Simulation summary

Calculations on Co at the Cu Σ3 (111)[1-10] symmetric tilt GB (fcc) (areal solute density 1/0.66 nm⁻²) with RPBE (remark: the same calculation in r2SCAN missed its lab check) yield a lowest segregation energy, referenced to a substitutional site in bulk Cu (negative values favour segregation) of 0.01 eV.